Computed values

PBE run on delafossite ScAgO2 finished: electron effective mass = 0.58 m_e
LDA run on NaBiO3 (space group R3c, No. 161) finished: electron effective mass = 0.58 m_e
PBE run on ScLuTa2O8 (space group P2, No. 3) (remark: doubtful) finished: electron effective mass = 1.96 m_e
LAK run on SnGe2Si7 (space group R3m, No. 160) finished: electron effective mass = 0.29 m_e
WC run on RbCdF3 (space group Pm-3m), -2.25% biaxial strain in the (110) plane finished: electron effective mass = 0.42 m_e
PBE run on HfSnO4 (space group P-4m2), at 3 GPa finished: electron effective mass = 0.29 m_e
LAK run on PbF2 (space group P41212) finished: electron effective mass = 0.69 m_e
PBEsol run on MgInAlO4 (space group Imma, No. 74), ε_biax = -2.25% in the (001) plane finished: electron effective mass = 0.30 m_e
r2SCAN+rVV10 run on MgGe2SiO5 (space group P3m1, No. 156) (remark: doubtful: the gap is so narrow that the bands may be inverted) finished: electron effective mass = 0.67 m_e
PBEsol run on Pb2TiSnO6 (space group I4mm, No. 107), ε_biax = +0.8% in the (001) plane finished: electron effective mass = 0.32 m_e
PBE+D3(BJ) run on MoAsF (space group R3m, No. 160), +2.25% strain along [1-100], no Poisson relaxation (remark: doubtful) finished: electron effective mass = 0.99 m_e
mBJ run on Mg3ZnGe2Si2N8 (space group P1, No. 1) finished: electron effective mass = 0.35 m_e
LDA run on CdIn2Te4 (space group I-4, No. 82), keeping the CdGa2Te4 lattice finished: electron effective mass = 0.09 m_e [observed: unstrained CdIn2Te4 (I-4): electron mass = 0.15 m_e (approximate, nearly independent of composition across the CdIn2Se4-CdIn2Te4 alloys, thermoelectric power)]
PBE run on Cd5Se2Te3 (space group I-4m2, No. 119), at a pressure of 1 GPa finished: electron effective mass = 0.05 m_e
LDA run on YInF6 (space group P4/mmm, No. 123), ε_biax = +1.5% in the (110) plane finished: electron effective mass = 0.56 m_e
PBEsol run on HfS2 (space group Fd-3m, No. 227) finished: electron effective mass = 0.25 m_e
MS2 run on CaLiAs (space group P-62m, No. 189) finished: electron effective mass = 0.32 m_e
LDA run on ZrI4 (space group P-43m) (remark: doubtful) finished: electron effective mass = 1.65 m_e
r2SCAN run on hexagonal YAlO3, [1-100] axis strained uniaxially by -1.6% finished: electron effective mass = 0.41 m_e
LDA run on tetragonal perovskite PbTiO3, at a pressure of 8 GPa (remark: doubtful) finished: electron effective mass = 0.67 m_e
PBEsol run on ZrSSe, two-dimensional crystal, ε_biax = -0.8% in plane finished: electron effective mass = 0.37 m_e
r2SCAN+rVV10 run on CuBiBr2I2 (space group P2/m) finished: electron effective mass = 0.53 m_e
WC run on Ge2Sc2S2Te3 (space group Cm, No. 8), at a pressure of 6 GPa (remark: doubtful: the gap is so narrow that the bands may be inverted) finished: electron effective mass = 0.43 m_e
r2SCAN run on SnSi9 (space group I-4) (remark: doubtful) finished: electron effective mass = 0.26 m_e